When the Sn_W defect in trirutile V2WO6 (1-in-4 replacement) is calculated with hybrid DFT (HSE06), the energy of substitution is 2.7 eV.
We ran r²SCAN+rVV10 on Mn substituting for Mg in MgZr3Ti2 (space group P4/mmm) (1 in 4) and found that its energy of substitution is 0.4 eV.
When the Ni_Li defect in orthorhombic CaLiSb (space group #62) (1-in-8 replacement) is calculated with DFT (PBEsol) (remark: doubtful), the energy of substitution is 1.4 eV.
When the Cd_In defect in tetragonal InScLa (space group #129) (1-in-8 replacement) is calculated with DFT-LDA (remark: doubtful: it includes the strain energy of another functional's geometry), the energy of substitution is 0.7 eV.
We ran DFT (PBEsol) on the Zn_Tl defect (site 1 of 2) in rhombohedral TlRbBr3 (space group #148) (1-in-6 replacement) and found that its energy of substitution is -0.1 eV.
When Sn substituting for Ge in Ge2As2Te5 (space group P-3m1) (1 in 8) is calculated with hybrid DFT (HSE06) (remark: doubtful: it includes the strain energy of another functional's geometry), the energy of substitution is -0.3 eV.
We ran r²SCAN+rVV10 on the Sb_Se defect (site 2 of 3) in trigonal Sn2GeS3Se3 (space group #156) (1-in-12 replacement) (remark: doubtful: it includes the strain energy of another functional's geometry) and found that its energy of substitution is 1.4 eV.
When S substituting for Br (3-fold site) in Cs3Li2Br5 (space group Cm) (1 in 15) is calculated with WC (remark: doubtful: it includes the strain energy of another functional's geometry), the energy of substitution is 2.8 eV.